First-principles data

Co/Si-terminated CoSi(100) with adsorbed SiI2; r²SCAN+rVV10//rev-vdW-DF2 (remark: the same calculation in rev-vdW-DF2 missed its lab check on binding energies; some starts fell apart, so it may be short-lived; the slab's lower magnetic state isn't used); adsorption free energy in the harmonic approximation at 200 °C and 10 Pa: -2.65 eV; adsorption free energy in the harmonic approximation at 300 °C and 10 Pa: -2.38 eV; adsorption free energy in the harmonic approximation at 400 °C and 10 Pa: -2.11 eV
(CH3)3CNH2 surface species on a Mo5Si3(110) slab with silicon termination; optB88-vdW//rev-vdW-DF2 (remark: the same calculation in rev-vdW-DF2 missed its lab check on binding energies); adsorption free energy in the harmonic approximation at 200 °C and 10 Pa: 0.23 eV; adsorption free energy in the harmonic approximation at 300 °C and 10 Pa: 0.50 eV; adsorption free energy in the harmonic approximation at 400 °C and 10 Pa: 0.76 eV
SiBrI3 on Si-terminated tetragonal WSi2(112); rev-vdW-DF2 (remark: this method missed its lab check on binding energies; an adsorbate has partly split; some starts fell apart, so it may be short-lived); adsorption free energy in the harmonic approximation at 200 °C and 10 Pa: -0.85 eV; adsorption free energy in the harmonic approximation at 300 °C and 10 Pa: -0.60 eV; adsorption free energy in the harmonic approximation at 400 °C and 10 Pa: -0.35 eV
O2 adsorbed on the Ir(211) surface; r²SCAN+rVV10//rev-vdW-DF2 (remark: the same calculation in rev-vdW-DF2 missed its lab check on binding energies); adsorption free energy in the harmonic approximation at 200 °C and 10 Pa: -1.31 eV; adsorption free energy in the harmonic approximation at 300 °C and 10 Pa: -1.07 eV; adsorption free energy in the harmonic approximation at 400 °C and 10 Pa: -0.82 eV
CH3 adsorbed on Si/Ti-terminated C54-TiSi2(131) (axes a < b < c); r²SCAN+rVV10//rev-vdW-DF2 (remark: the same calculation in rev-vdW-DF2 missed its lab check on binding energies); adsorption free energy in the harmonic approximation at 200 °C and 10 Pa: -0.98 eV; adsorption free energy in the harmonic approximation at 300 °C and 10 Pa: -0.74 eV; adsorption free energy in the harmonic approximation at 400 °C and 10 Pa: -0.50 eV
Rh(C2H4)2Cp adsorbed on Rh(111); optB88-vdW//rev-vdW-DF2 (remark: the same calculation in rev-vdW-DF2 missed its lab check on binding energies); adsorption free energy in the harmonic approximation at 200 °C and 10 Pa: -0.07 eV; adsorption free energy in the harmonic approximation at 300 °C and 10 Pa: 0.20 eV; adsorption free energy in the harmonic approximation at 400 °C and 10 Pa: 0.47 eV
Al(acac)Cl2 fragment (acac = acetylacetonate) on the Al/Rh-terminated RhAl(110) surface, acac: acetylacetonate; rev-vdW-DF2 (remark: this method missed its lab check on binding energies); adsorption free energy in the harmonic approximation at 200 °C and 10 Pa: -0.06 eV; adsorption free energy in the harmonic approximation at 300 °C and 10 Pa: 0.27 eV; adsorption free energy in the harmonic approximation at 400 °C and 10 Pa: 0.60 eV
Ru(acac)2(CO)2 adsorbed on Ru/Si-terminated CsCl-type RuSi(110), acac: acetylacetonate; r²SCAN+rVV10//rev-vdW-DF2 (remark: the same calculation in rev-vdW-DF2 missed its lab check on binding energies); adsorption free energy in the harmonic approximation at 200 °C and 10 Pa: 0.45 eV; adsorption free energy in the harmonic approximation at 300 °C and 10 Pa: 0.80 eV; adsorption free energy in the harmonic approximation at 400 °C and 10 Pa: 1.14 eV
CH2CHCHCH2 adsorbed on the Ru(10-11) surface; RPBE//rev-vdW-DF2 (remark: the same calculation in rev-vdW-DF2 missed its lab check on binding energies); adsorption free energy in the harmonic approximation at 200 °C and 10 Pa: 0.03 eV; adsorption free energy in the harmonic approximation at 300 °C and 10 Pa: 0.32 eV; adsorption free energy in the harmonic approximation at 400 °C and 10 Pa: 0.61 eV
MoBr4 surface species on a Mo3Si(110) slab with silicon termination; optB88-vdW//rev-vdW-DF2 (remark: the same calculation in rev-vdW-DF2 missed its lab check on binding energies); adsorption free energy in the harmonic approximation at 200 °C and 10 Pa: -2.03 eV; adsorption free energy in the harmonic approximation at 300 °C and 10 Pa: -1.73 eV; adsorption free energy in the harmonic approximation at 400 °C and 10 Pa: -1.44 eV
TaCl3 adsorbed on Al-terminated Al3Ta(110); r²SCAN+rVV10//rev-vdW-DF2 (remark: the same calculation in rev-vdW-DF2 missed its lab check on binding energies); adsorption free energy in the harmonic approximation at 200 °C and 10 Pa: -2.59 eV; adsorption free energy in the harmonic approximation at 300 °C and 10 Pa: -2.33 eV; adsorption free energy in the harmonic approximation at 400 °C and 10 Pa: -2.07 eV
Zn(C2H5)(dmap) adsorbed on Cu(111), dmap: 1-dimethylamino-2-propoxide; optB88-vdW//rev-vdW-DF2 (remark: the same calculation in rev-vdW-DF2 missed its lab check on binding energies); adsorption free energy in the harmonic approximation at 200 °C and 10 Pa: -0.30 eV; adsorption free energy in the harmonic approximation at 300 °C and 10 Pa: -0.02 eV; adsorption free energy in the harmonic approximation at 400 °C and 10 Pa: 0.25 eV